formula  system  functional  Bader effective charge of iridium in the ground state [e]  final-state partial charge on Ir from Bader analysis, including the charge of the core hole [e]
pristine Ir(111)  surface Ir atom (bonded to 9 Ir, and to N and Ti of the adsorbate; 0.2 Å above the adsorbate-free surface's top heavy atom) beside intact adsorbed Ti(NMe2)4, at a coverage of 0.98/nm²  r²SCAN on r²SCAN+rVV10 geometries  -0.03  -0.16